Crystal; Symmetry; Functional; Remark; Enthalpy of mixing ΔH_mix from the C2 end members In5P2As3 and In5Sb2As3 [meV atom⁻¹]
triclinic In5SbPAs3; P1; rSCAN; doubtful: it includes the strain energy of another functional's geometry; 5.481
In10SbP3As6; P1; RPBE; doubtful: it includes the strain energy of another functional's geometry; 7.609